With r2SCAN, we obtain for Lu$_{3}$La$_{3}$Ga$_{2}$O$_{10}$ (Fmm2) a hole effective mass m$_{h}$* harmonically averaged over directions of 0.979 m_e.

With PBEsol, we obtain for 21R-carborundum (R3m) (strained +4.5% in shear between [11-20] and [1-100]) a hole effective mass m$_{h}$* harmonically averaged over directions of 0.644 m_e, a strain energy of 12.40 meV atom⁻¹ and a shearing stress (τ) of 8.523 GPa. Experiment gives unstrained SiC (α, hexagonal, P63mc) a hole mass of 1 m_e.

Calculations on SiO$_{2}$ (silicon dioxide) (Fddd) (ε_[100] = +0.5%, uniaxial) with PBEsol yield a hole effective mass m$_{h}$* harmonically averaged over directions of 2.286 m_e, a strain energy of 0.102 meV atom⁻¹ and a longitudinal stress in uniaxial tension (+) or compression (−) of 0.616 GPa.

With r2SCAN, we obtain for YAH (yttrium monoaluminate) (ε_[1-100] = -0.8%, uniaxial) a hole effective mass m$_{h}$* harmonically averaged over directions of 1.230 m_e, a strain energy of 0.471 meV atom⁻¹ and a longitudinal stress in uniaxial tension (+) or compression (−) of -1.433 GPa.

Calculations on Hf3ZrS7Se (Cm) (+2.4% uniaxial strain along [010], other dimensions held) with PBE+D3(BJ) yield a hole effective mass m$_{h}$* harmonically averaged over directions of 0.660 m_e, a strain energy of 5.150 meV atom⁻¹ and a longitudinal stress in uniaxial tension (+) or compression (−) of 3.177 GPa.

Calculations on SnSi$_{2}$O$_{6}$ (C222) (at 12 gigapascals) with PBE yield a hole effective mass m$_{h}$* harmonically averaged over directions of 1.426 m_e.

Calculations on SnCdO$_{2}$ (P4mm) (same cell size and shape as SnZnO$_{2}$) with PBE+D3(BJ) yield a hole effective mass m$_{h}$* harmonically averaged over directions of 0.678 m_e.

Calculations on BaCd2P2 (P-3m1) (-0.8% biaxial strain in the (0001) plane) with PBEsol yield a hole effective mass m$_{h}$* harmonically averaged over directions of 0.132 m_e.

With r2SCAN, we obtain for ordered MgS$_{0.5}$Se$_{0.375}$Te$_{0.125}$ (P3m1) a hole effective mass m$_{h}$* harmonically averaged over directions of 0.491 m_e.

With PBE+D3, we obtain for Ge3Si3N8 (P-6) (+1.5% biaxial strain in the (0001) plane) (remark: doubtful) a hole effective mass m$_{h}$* harmonically averaged over directions of 3.149 m_e.

Calculations on ordered Ge$_{0.125}$Si$_{0.875}$ (R3m) ([0001] axis strained by +3%, remaining dimensions unchanged) with PBEsol yield a hole effective mass m$_{h}$* harmonically averaged over directions of 0.196 m_e, a strain energy of 10.28 meV atom⁻¹ and a longitudinal stress in uniaxial tension (+) or compression (−) of 5.322 GPa.

With LDA, we obtain for CsHgSbSe$_{3}$ (Cmc2$_{1}$) (+2% (100) biaxial strain, out-of-plane dimension fixed) a hole effective mass m$_{h}$* harmonically averaged over directions of 0.553 m_e, a strain energy of 3.339 meV atom⁻¹ and a direction-averaged in-plane stress σ$_{ip}$ (positive for tension) of 0.886 GPa.

With LAK, we obtain for zincospiroffite (Zn$_{2}$Te$_{3}$O$_{8}$) (under biaxial strain of +2% in the (001) plane) (remark: doubtful) a hole effective mass m$_{h}$* harmonically averaged over directions of 2.160 m_e.

Calculations on ordered Ga$_{0.5}$Al$_{0.5}$N (Cm) ([010] axis strained by +1%, remaining dimensions unchanged) with LDA yield a hole effective mass m$_{h}$* harmonically averaged over directions of 0.590 m_e.

Calculations on Y$_{2}$SnSiO$_{7}$ (Cm) with r²SCAN+rVV10 (remark: doubtful) yield a hole effective mass m$_{h}$* harmonically averaged over directions of 3.984 m_e.

With PBE+U+D3, we obtain for ordered CuIn$_{0.5}$Al$_{0.5}$O$_{2}$ (C2/m) (under biaxial strain of +1% in the (010) plane) (remark: doubtful) a hole effective mass m$_{h}$* harmonically averaged over directions of 2.529 m_e.

With vdW-DF2, we obtain for VCoSi (F-43m) a hole effective mass m$_{h}$* harmonically averaged over directions of 0.635 m_e.

With r2SCAN, we obtain for TlF (thallous fluoride) (Pm-3m) a hole effective mass m$_{h}$* harmonically averaged over directions of 0.245 m_e.

With PBEsol, we obtain for hexagonal Gd2O3 (P-3m1) (+2% biaxial strain in the (0001) plane) (remark: doubtful) a hole effective mass m$_{h}$* harmonically averaged over directions of 0.990 m_e.

With r2SCAN, we obtain for Bi$_{2}$ScAlO$_{6}$ (P4/mmm) (at 8 gigapascals) (remark: doubtful) a hole effective mass m$_{h}$* harmonically averaged over directions of 1.395 m_e.

Calculations on La4N3F3 (P2/m) (-3% biaxial strain in the (001) plane) with r2SCAN yield a hole effective mass m$_{h}$* harmonically averaged over directions of 1.192 m_e, a strain energy of 11.69 meV atom⁻¹ and a direction-averaged in-plane stress σ$_{ip}$ (positive for tension) of -3.597 GPa.

With PBEsol, we obtain for a sheet of ZrSSe (+0.5% biaxial strain in its plane) a hole effective mass m$_{h}$* harmonically averaged over directions of 0.196 m_e, a strain energy of 0.477 meV atom⁻¹ and a mean in-plane stress (σ$_{xx}$ + σ$_{yy}$)/2 (negative in compression) of 0.430 N/m.

Calculations on ordered GaP$_{0.4}$As$_{0.4}$Sb$_{0.2}$ (Cm) (under biaxial strain of -1.5% in the (001) plane) with PBEsol (remark: doubtful) yield a hole effective mass m$_{h}$* harmonically averaged over directions of 0.114 m_e.

With LDA, we obtain for rock-salt AgCl (Fm-3m) (+1.5% uniaxial strain along [110]) (remark: doubtful) a hole effective mass m$_{h}$* harmonically averaged over directions of 0.635 m_e.